Formula	System	Functional	Remark	Result
excess hydrogen atom in a-W2N	one simulation box, in the deepest energy well, surrounded by W at 1.85, 1.88 and 1.94 Å	r2SCAN meta-GGA	a learned potential made the glass	hydrogen vibrational wavenumber in the fixed host (lowest of three modes) 1089 1/cm; frozen-host H vibrational frequency ν2 (second of three in ascending order) 1216 1/cm; vibrational frequency ν_max of H (highest of 3 modes, fixed host) 1452 1/cm
atomic H on the Al/Ni-terminated NiAl(110) surface	the most weakly bound atom of an adsorbed layer of 10.0 H atoms/nm² (7 per cell), with the others left on the surface, most stable site	rev-vdW-DF2	-	ν_min(H) (lowest of 3 modes, fixed host) 555 1/cm; wavenumber ν̃ of the second highest of three localised hydrogen vibrations in a static lattice 754 1/cm; vibrational wavenumber of H in the frozen host (highest of its three modes) 1430 1/cm
H penetration TS at Al3Sc(111) (Al/Sc-terminated)	θ_H = 1.1 atoms/nm², between the lowest energy minima in the depth ranges 0–2.15 Å and 2.15–4.3 Å	rev-vdW-DF2	-	ν⊥(H) (lower of two modes perpendicular to the path, fixed host) 1158 1/cm; upper transverse-mode frequency of hydrogen in the rigid-lattice approximation 1372 1/cm
interstitial hydrogen just below the silicon-terminated (111) surface of CoSi2	weakest-bound H at 10.1 atoms/nm² (5/cell), most stable site at 2.58–5.16 Å depth, others still adsorbed	rev-vdW-DF2	-	ν_min(H) (lowest of 3 modes, fixed host) 575 1/cm; wavenumber ν̃ of the second highest of three localised hydrogen vibrations in a static lattice 631 1/cm; vibrational wavenumber of H in the frozen host (highest of its three modes) 2008 1/cm